Simulation summary

| Formula | Symmetry | Theory | Second-order elastic constant C11 [GPa] | Second-order elastic constant C12 [GPa] | Second-order elastic constant C13 [GPa] | Second-order elastic constant C22 [GPa] | Second-order elastic constant C23 [GPa] | Second-order elastic constant C33 [GPa] |
|---|---|---|---|---|---|---|---|---|
| orthorhombic Y2NiP | Amm2 | DFT-r2SCAN | 160 | 62.9 | 68.2 | 163 | 60.6 | 140 |